Calculated properties

1. gaseous GeCl4, name: germanium tetrachloride: binary-encounter-Bethe (BEB) theory on G0W0 levels//ωB97X-D3(BJ) (remark: not checked against measurements) total electron impact ionisation cross-section at 15 eV 1.63 Å², total electron impact ionisation cross-section at 20 eV 5.67 Å², total electron impact ionisation cross-section at 30 eV 11.0 Å², total electron impact ionisation cross-section at 50 eV 15.2 Å², total electron impact ionisation cross-section at 70 eV 15.9 Å², total electron impact ionisation cross-section at 100 eV 15.2 Å²